First-principles data

With HSE, we obtain for near-interface O vacancy in SiO2/Si(001) (3.1 Å into the amorphous SiO2 from interface 2, at a site bonded to 2 Si) (remark: one site in one model; this method missed its lab check) an a_iso (29Si, atom with the most spin, q = +1) of -1247.4 MHz.
Calculations on cyclic CH(CH3)CH2CH2CH2CH2 adsorbed on the Rh(111) surface with detailed balance with unit sticking on r2SCAN+rVV10//rev-vdW-DF2 (remark: the same calculation in rev-vdW-DF2 missed its lab check on binding energies; the slab's lower magnetic state isn't used) yield a log10 of the thermal desorption rate constant k_des in s⁻¹ at 200 °C of 6.1, a log10 of the thermal desorption rate constant k_des in s⁻¹ at 300 °C of 7.9 and a log10 of the thermal desorption rate constant k_des in s⁻¹ at 400 °C of 9.2.